Simulation summary

Compound & System & Method & Height h of S above the top atoms of the bare surface [angstrom] & Shortest d(S–Al) [angstrom] & Shortest d(S–Ti) [angstrom] & S Bader charge [e] \\
\hline
transition state for diffusion of S into the Al-terminated γ-TiAl(110) surface & indices of the four-atom cell, 1.5 S atoms/nm², between its most stable site up to 2.15 Å deep and that 2.15 to 5 Å deep & rev-vdW-DF2 & -4.72 & 2.10 & 2.15 & -1.86 \\